DFT results

| Compound | System | Theory | Remark | log10 of the rate in s⁻¹ at which a free site reacts over the barrier with the gas at 1 Torr, 25 °C | log10 of the rate in s⁻¹ at which a free site reacts over the barrier with the gas at 1 Torr, 250 °C | log10 of the rate in s⁻¹ at which a free site reacts over the barrier with the gas at 1 Torr, 600 °C | log10 k (k in s⁻¹) at 25 °C, starting from the adsorbed state | log10 k (k in s⁻¹) at 250 °C, starting from the adsorbed state |
|---|---|---|---|---|---|---|---|---|
| Si(111) with one H on each top Si atom | etch step (*Si)3SiF + H2O(g) → (*Si)2SiF(OH) + *SiH (H2O breaking the Si-Si back bond), 1.15 nm² supercell | transition-state theory on rev-vdW-DF2//r2SCAN+rVV10 | r2SCAN+rVV10 missed its lab check on barriers | -21.0 | -11.1 | -5.6 | -14.7 | -3.9 |